DFT results

According to HSE06+D3, WO2 in P63/mmc has a calculated band gap of 1.7 eV.
According to r2SCAN, PbSbTe2 in No. 123 has an average volume per atom of 33 Å3/atom.